- BN (space group F-43m), interstitial P, charge +3, no free-carrier scattering, 1e20 defects/cm³: HSE06 (partly with r²SCAN force constants) + T-matrix and Boltzmann transport (remark: the same calculation in r2SCAN missed its lab check on dopants that give free carriers; the defect's scattering is probably a little low; from a small supercell, whose images affect the defect strongly) lattice thermal conductivity reduction at 300 K 64 %, extra thermal resistivity at T = 300 K 2.0 m K/kW
- SiO2 (amorphous, OH surface density 4.1/nm²), etch step (*O)2SiF2 + CF4(g) → (*O)SiF3 + *OCF3 (CF4 breaking the Si-O back bond; once the site has reacted with 1 HF), Si site, starting coordination 2 F (1.57, 1.58 Å) + 2 O (1.60, 1.61 Å), rupture of the 1.61 Å bond, lateral cell area 1.45 nm²: HSE06-D3(BJ)//r²SCAN+rVV10 with a CCSD(T) cluster correction (remark: not checked against measurements; one patch of a glass that a learned potential made; one site of one small amorphous model; the surface is metastable, as it has a lower form) ΔE_ads prior to reaction (< 0 when bound) -0.21 eV, product energy minus the sum of the isolated reactant energies -0.32 eV
- Ca + Ge system (two neutral atoms in free space), lowest state found, E(AB) − E(A) − E(B): scalar-relativistic CCSD(T) (remark: not checked against measurements) interatomic potential energy U(r) at r = 0.5 Å 1181.7 eV, interatomic potential energy U(r) at r = 0.6 Å 640.8 eV, interatomic potential energy U(r) at r = 0.7 Å 381.5 eV, interatomic potential energy U(r) at r = 0.8 Å 244.2 eV, interatomic potential energy U(r) at r = 0.9 Å 162.2 eV, interatomic potential energy U(r) at r = 1 Å 107.7 eV
- Hf(MeCp)2Me(OMe) adsorbed on Ru(0001), with a quarter layer of O in hcp hollows (2×2), coverage 0.57 per nm², reacted: split into HfC13H17O (on O) and CH3 (on Ru), 1 Hf-C bond opened: rev-vdW-DF2 (remark: not checked against measurements; other products may be lower) energy of reactive adsorption from the gas phase, negative for exothermic adsorption -2.36 eV